First-principles data

DFT-PBE predicts that LaBiAl2O6 (P-3m1, #164) (cell parameters taken from LaYAl2O6) has a CBM effective mass of 0.47 m_e.
BLYP predicts that tantalum pentoxide (Pmmn, #59) (cell parameters taken from V2O5) (remark: doubtful: it relaxed to a cell whose proportions differ from the given one's by over 8%) has a CBM effective mass of 1.33 m_e.
PW91 gives YScAl2N4 (Pmm2, #25) a CBM effective mass of 0.37 m_e.
DFT-r2SCAN gives ordered Sn0.5Si0.5O2 (P21/c, #14) ((001) biaxial strain, ε = +2.4%) a CBM effective mass of 0.30 m_e.
GLLB-SC predicts that Sn3SiO8 (Cmmm) (+1% biaxial strain in the (100) plane) has a CBM effective mass of 0.26 m_e.
PBE+D3(BJ) predicts that ordered W0.5Mo0.5SSe (P3m1, #156) has a CBM effective mass of 0.52 m_e.
DFT-r2SCAN gives hafnium germanate (Pmn21, #31) a CBM effective mass of 0.39 m_e.
DFT-PBEsol predicts that ordered GaP0.5As0.25Sb0.25 (I-4, #82) ((110) biaxial strain, ε = +1.6%) has a CBM effective mass of 0.05 m_e.
optB88-vdW gives GeZr2O6 (C222) a CBM effective mass of 0.68 m_e.
PW91 predicts that Li2ZrWO6 (R3, #146) (remark: doubtful) has a CBM effective mass of 1.41 m_e.
DFT-PBEsol gives ordered CdSn0.5Ge0.5O3 (R3, #146) a CBM effective mass of 0.15 m_e.
optB88-vdW gives HfSiC2 (P63mc, #186) ((0001) biaxial strain, ε = +0.8%) a CBM effective mass of 0.33 m_e.
GFN1-xTB (tight binding) gives 21R-silicon carbide ((11-20) biaxial strain, ε = +1%) a CBM effective mass of 0.59 m_e. In experiments on unstrained SiC (phase not stated), the electron mass is 0.6 m_e (mean value).
GLLB-SC gives AlSiGeTaO8 (I-4m2, #119) ((001) biaxial strain, ε = -0.5%) a CBM effective mass of 1.22 m_e.
revPBE gives ordered Sn0.5Ge0.5Se0.25Te0.75 (Cm, #8) (remark: doubtful) a CBM effective mass of 0.26 m_e.
optB88-vdW predicts that ZnSiSe3 (Cm, #8) (P = 1 GPa) (remark: doubtful) has a CBM effective mass of 1.01 m_e.